DFT (r2SCAN) run on Al5PtHf in P4/mmm finished: unscreened free-electron (Drude) plasma energy = 5.13 eV, smallest principal Drude plasma energy ħω_p = 3.75 eV, lowest plasmon energy = 17.16 eV, localised surface plasmon Q factor (−ε_1/ε_2) for 633 nm light = 0.11, percentage of solar radiation absorbed by an opaque slab = 40 %, visible light transmittance of a 10 nm film = 24 %
DFT (r2SCAN) run on Cu3Ni2La in P6/mmm finished: unscreened free-electron (Drude) plasma energy = 3.79 eV, smallest principal Drude plasma energy ħω_p = 3.56 eV, localised surface plasmon Q factor (−ε_1/ε_2) for 633 nm light = 0.38, percentage of solar radiation absorbed by an opaque slab = 34 %, visible light transmittance of a 10 nm film = 25 %, width of the photon-energy range with hyperbolic dispersion = 0.00 eV
DFT (r2SCAN) run on Re3Nd2B6 in C2/c finished: unscreened free-electron (Drude) plasma energy = 2.30 eV, smallest principal Drude plasma energy ħω_p = 1.86 eV, lowest plasmon energy = 18.77 eV, percentage of solar radiation absorbed by an opaque slab = 50 %, visible light transmittance of a 10 nm film = 23 %, width of the photon-energy range with hyperbolic dispersion = 0.00 eV
DFT (r2SCAN) run on Rh2HfSc in Fm-3m finished: unscreened free-electron (Drude) plasma energy = 5.92 eV, lowest plasmon energy = 12.16 eV, localised surface plasmon Q factor (−ε_1/ε_2) for 633 nm light = 0.22, percentage of solar radiation absorbed by an opaque slab = 43 %, visible light transmittance of a 10 nm film = 47 %, ⟨ε_2^inter⟩ (800–2500 nm) = 18
DFT (r2SCAN) run on CaMg6Al in Amm2 finished: unscreened free-electron (Drude) plasma energy = 5.31 eV, smallest principal Drude plasma energy ħω_p = 5.18 eV, lowest plasmon energy = 11.09 eV, localised surface plasmon Q factor (−ε_1/ε_2) for 633 nm light = 1.5, percentage of solar radiation absorbed by an opaque slab = 19 %, visible light transmittance of a 10 nm film = 23 %
DFT (r2SCAN) run on Ir3Y2Ge in R-3m finished: unscreened free-electron (Drude) plasma energy = 4.38 eV, smallest principal Drude plasma energy ħω_p = 3.68 eV, lowest plasmon energy = 14.20 eV, percentage of solar radiation absorbed by an opaque slab = 39 %, visible light transmittance of a 10 nm film = 21 %, width of the photon-energy range with hyperbolic dispersion = 0.00 eV
r2SCAN+rVV10 run on NbTi3S8 in R-3m finished: unscreened free-electron (Drude) plasma energy = 2.65 eV, smallest principal Drude plasma energy ħω_p = 1.34 eV, lowest plasmon energy = 7.65 eV, percentage of solar radiation absorbed by an opaque slab = 64 %, visible light transmittance of a 10 nm film = 45 %, width of the photon-energy range with hyperbolic dispersion = 0.09 eV
DFT (r2SCAN) run on La2Y2Mg in C2/m finished: unscreened free-electron (Drude) plasma energy = 2.91 eV, smallest principal Drude plasma energy ħω_p = 2.55 eV, lowest plasmon energy = 11.29 eV, localised surface plasmon Q factor (−ε_1/ε_2) for 633 nm light = 0.50, percentage of solar radiation absorbed by an opaque slab = 34 %, visible light transmittance of a 10 nm film = 25 %
DFT (r2SCAN) run on CaCo4P2 in P42/mnm finished: unscreened free-electron (Drude) plasma energy = 2.23 eV, smallest principal Drude plasma energy ħω_p = 1.59 eV, lowest plasmon energy = 18.37 eV, localised surface plasmon Q factor (−ε_1/ε_2) for 633 nm light = 0.17, percentage of solar radiation absorbed by an opaque slab = 42 %, visible light transmittance of a 10 nm film = 26 %
DFT (r2SCAN) run on Pd2AcLiGe2 in P-3m1 finished: unscreened free-electron (Drude) plasma energy = 4.86 eV, smallest principal Drude plasma energy ħω_p = 4.31 eV, lowest plasmon energy = 13.38 eV, localised surface plasmon Q factor (−ε_1/ε_2) for 633 nm light = 0.22, percentage of solar radiation absorbed by an opaque slab = 43 %, visible light transmittance of a 10 nm film = 36 %
DFT (r2SCAN) run on LaHfCo in P4/nmm finished: unscreened free-electron (Drude) plasma energy = 4.82 eV, smallest principal Drude plasma energy ħω_p = 4.30 eV, lowest plasmon energy = 12.87 eV, percentage of solar radiation absorbed by an opaque slab = 44 %, visible light transmittance of a 10 nm film = 22 %, width of the photon-energy range with hyperbolic dispersion = 0.00 eV
DFT (r2SCAN) run on Ni2LaAs2 in I4/mmm finished: unscreened free-electron (Drude) plasma energy = 4.18 eV, smallest principal Drude plasma energy ħω_p = 3.98 eV, lowest plasmon energy = 16.08 eV, localised surface plasmon Q factor (−ε_1/ε_2) for 633 nm light = 0.07, percentage of solar radiation absorbed by an opaque slab = 45 %, visible light transmittance of a 10 nm film = 37 %
DFT (r2SCAN) run on Pb5Sc6 in Ibam finished: unscreened free-electron (Drude) plasma energy = 1.68 eV, smallest principal Drude plasma energy ħω_p = 1.42 eV, lowest plasmon energy = 13.50 eV, percentage of solar radiation absorbed by an opaque slab = 47 %, visible light transmittance of a 10 nm film = 24 %, width of the photon-energy range with hyperbolic dispersion = 0.00 eV
r2SCAN+rVV10 run on AuSiTe in Pnma finished: unscreened free-electron (Drude) plasma energy = 3.74 eV, smallest principal Drude plasma energy ħω_p = 1.35 eV, lowest plasmon energy = 16.12 eV, interband absorption onset energy = 0.54 eV, percentage of solar radiation absorbed by an opaque slab = 52 %, visible light transmittance of a 10 nm film = 43 %
DFT (r2SCAN) run on Ga3Hf5B in P6_3/mcm finished: unscreened free-electron (Drude) plasma energy = 2.93 eV, smallest principal Drude plasma energy ħω_p = 1.68 eV, lowest plasmon energy = 17.32 eV, percentage of solar radiation absorbed by an opaque slab = 45 %, visible light transmittance of a 10 nm film = 25 %, width of the photon-energy range with hyperbolic dispersion = 0.00 eV
DFT (r2SCAN) run on CuNiTi2 in P4/mmm finished: unscreened free-electron (Drude) plasma energy = 3.77 eV, smallest principal Drude plasma energy ħω_p = 3.04 eV, lowest plasmon energy = 7.56 eV, percentage of solar radiation absorbed by an opaque slab = 43 %, visible light transmittance of a 10 nm film = 37 %, width of the photon-energy range with hyperbolic dispersion = 0.00 eV
DFT (r2SCAN) run on Co4TiMg in F-43m finished: unscreened free-electron (Drude) plasma energy = 4.12 eV, lowest plasmon energy = 12.26 eV, localised surface plasmon Q factor (−ε_1/ε_2) for 633 nm light = 0.30, percentage of solar radiation absorbed by an opaque slab = 35 %, visible light transmittance of a 10 nm film = 21 %, ⟨ε_2^inter⟩ (800–2500 nm) = 57
DFT (r2SCAN) run on SnAlGa14 in P4/mmm finished: unscreened free-electron (Drude) plasma energy = 10.69 eV, smallest principal Drude plasma energy ħω_p = 10.41 eV, lowest plasmon energy = 13.73 eV, localised surface plasmon Q factor (−ε_1/ε_2) for 633 nm light = 3.2, percentage of solar radiation absorbed by an opaque slab = 7 %, visible light transmittance of a 10 nm film = 8 %
DFT (r2SCAN) run on ZrSc4P5 in Immm finished: unscreened free-electron (Drude) plasma energy = 3.51 eV, smallest principal Drude plasma energy ħω_p = 2.81 eV, lowest plasmon energy = 18.01 eV, percentage of solar radiation absorbed by an opaque slab = 58 %, visible light transmittance of a 10 nm film = 33 %, width of the photon-energy range with hyperbolic dispersion = 0.00 eV
DFT (r2SCAN) run on SnCoSb in F-43m finished: unscreened free-electron (Drude) plasma energy = 4.19 eV, lowest plasmon energy = 16.74 eV, percentage of solar radiation absorbed by an opaque slab = 48 %, visible light transmittance of a 10 nm film = 26 %, ⟨ε_2^inter⟩ (800–2500 nm) = 24
DFT (r2SCAN) run on Sn2NbTi3 in Cmmm finished: unscreened free-electron (Drude) plasma energy = 2.88 eV, smallest principal Drude plasma energy ħω_p = 2.67 eV, lowest plasmon energy = 17.23 eV, percentage of solar radiation absorbed by an opaque slab = 44 %, visible light transmittance of a 10 nm film = 23 %, width of the photon-energy range with hyperbolic dispersion = 0.00 eV
DFT (r2SCAN) run on Ag2PtY5 in Pbam finished: unscreened free-electron (Drude) plasma energy = 2.21 eV, smallest principal Drude plasma energy ħω_p = 1.57 eV, lowest plasmon energy = 12.06 eV, localised surface plasmon Q factor (−ε_1/ε_2) for 633 nm light = 0.34, percentage of solar radiation absorbed by an opaque slab = 44 %, visible light transmittance of a 10 nm film = 36 %
DFT (r2SCAN) run on YAg5 in F-43m finished: unscreened free-electron (Drude) plasma energy = 3.99 eV, lowest plasmon energy = 9.01 eV, localised surface plasmon Q factor (−ε_1/ε_2) for 633 nm light = 0.73, percentage of solar radiation absorbed by an opaque slab = 33 %, visible light transmittance of a 10 nm film = 35 %, ⟨ε_2^inter⟩ (800–2500 nm) = 43
DFT (r2SCAN) run on Au5Mg in C2/m finished: unscreened free-electron (Drude) plasma energy = 7.56 eV, smallest principal Drude plasma energy ħω_p = 7.39 eV, localised surface plasmon Q factor (−ε_1/ε_2) for 633 nm light = 2.5, percentage of solar radiation absorbed by an opaque slab = 23 %, visible light transmittance of a 10 nm film = 50 %, width of the photon-energy range with hyperbolic dispersion = 0.00 eV